DFT results

Fe in place of Ti paired with a vacancy of O at the head-to-tail 90° domain wall on (101) in tetragonal PbTiO3, charge +1, defect at (0.5, 0.5, 0.5) and (0, 0.5, 0.5) of the non-polar parent's cell, one defect per 89 Å² of wall; HSE06 on r²SCAN+rVV10 geometries (remark: not checked against measurements; the periodic cell distorts the wall's potential step; uncorrected for its images' field, which can attract the wall); binding energy of the defect to the domain wall, positive for attraction: 0.171 eV; abs(E_domain 1 − E_domain 2) of the defect: 0.159 eV
wurtzite AlN with a nitrogen vacancy at a 180° domain wall on the (21-30) plane, defect of charge +1, one per 83 Å² of domain wall, +4% biaxial strain at right angles to the polar axis, IDB* advancing by moving its pre-existing kinks (one every 2½ cells); PBEsol on r²SCAN+rVV10 geometries (remark: not checked against measurements; uncorrected for its images' field, which can attract the wall); binding energy of the defect to the domain wall, positive for attraction: 0.143 eV; abs(E_domain 1 − E_domain 2) of the defect: 0.000 eV
proton sitting on O at the 180° domain wall parallel to (100) in the polar orthorhombic Pca2₁ phase of ZrO₂, tetragonal motif maintained across the boundary, polar layers not offset, defect with charge +1 at (0.25, 0.75, 0.25) in the paraelectric parent cell, O site in 3-fold coordination, 51 Å² of boundary per defect; r²SCAN on r²SCAN+rVV10 geometries (remark: not checked against measurements; the fixed cell favours places midway through a step; uncorrected for its images' field, which can attract the wall); binding energy of the defect to the domain wall, positive for attraction: -0.008 eV
C in place of N at the 180° domain wall on (21-30) in wurtzite AlN, an IDB* with a kink every 2½ cells, whose step moves those kinks, at -2% biaxial strain across the polar axis, charge -1, one defect per 81 Å² of wall; PBEsol on r²SCAN+rVV10 geometries (remark: not checked against measurements; uncorrected for its images' field, which can attract the wall); binding energy of the defect to the domain wall, positive for attraction: 0.008 eV; abs(E_domain 1 − E_domain 2) of the defect: 0.000 eV